{"formula": "BCuS2", "sg": "I-42d", "case": "temperature: 900, bands: hse06, doping: 20", "xc": "Boltzmann transport with scattering in proportion to the density of states (r2SCAN's bands fitted to HSE06's, with spin-orbit coupling)", "Seebeck coefficient at 900 K and an electron concentration of 10²⁰ cm⁻³ with a scattering rate proportional to the density of states [uV/K]": -97, "S (p = 10²⁰ cm⁻³, T = 900 K, τ⁻¹ ∝ DOS) [uV/K]": 253}
{"formula": "zinc-blende ZnTe", "case": "temperature: 900, bands: hse06, doping: 20", "xc": "Boltzmann transport with scattering in proportion to the density of states (r2SCAN's bands fitted to HSE06's, with spin-orbit coupling)", "Seebeck coefficient at 900 K and an electron concentration of 10²⁰ cm⁻³ with a scattering rate proportional to the density of states [uV/K]": 3, "S (p = 10²⁰ cm⁻³, T = 900 K, τ⁻¹ ∝ DOS) [uV/K]": 159}
{"formula": "MgSb2Te4", "sg": "R-3m", "case": "temperature: 900, bands: hse06, doping: 20", "xc": "Boltzmann transport with scattering in proportion to the density of states (r2SCAN's bands fitted to HSE06's, with spin-orbit coupling)", "Seebeck coefficient at 900 K and an electron concentration of 10²⁰ cm⁻³ with a scattering rate proportional to the density of states [uV/K]": -37, "S (p = 10²⁰ cm⁻³, T = 900 K, τ⁻¹ ∝ DOS) [uV/K]": 16}
{"formula": "SnSr2", "sg": "Pnma", "case": "temperature: 900, bands: hse06, doping: 20", "xc": "Boltzmann transport with scattering in proportion to the density of states (r2SCAN's bands fitted to HSE06's, with spin-orbit coupling)", "Seebeck coefficient at 900 K and an electron concentration of 10²⁰ cm⁻³ with a scattering rate proportional to the density of states [uV/K]": -82, "S (p = 10²⁰ cm⁻³, T = 900 K, τ⁻¹ ∝ DOS) [uV/K]": 140}